DFT results

Q: What does B3LYP-D4/C-PCM give for the transition state in the aqueous oxidation of the Ge-Si bond of GeH2(SiH3)-SiH3 (a cluster model of SiGe) by Br2 (3 further explicit waters, etchant at 1 mol/L, one-step oxidation; at this point: Ge-Br forms, Si-Br forms, Ge-Si breaks and Br-Br breaks)?
A: The germanium–silicon separation along the bond to the leaving group is 2.629 Å, the imaginary frequency (absolute value) is 120 cm⁻¹, the interatomic distance r(Ge-Br) for the developing bond is 2.800 Å and the attack angle relative to the bond to the leaving group is 62 degrees.

Q: What does B3LYP-D4/C-PCM give for the first intermediate of H₂O₂-mediated aqueous oxidation of the Ge-Si bond in Ge(OH)F₂-SiH₃, a cluster representing SiGe (3 further explicit waters, etchant at 1 mol/L, multistep oxidation; at this point: with the bond broken and nothing in its place)?
A: The germanium–silicon separation along the bond to the leaving group is 5.377 Å.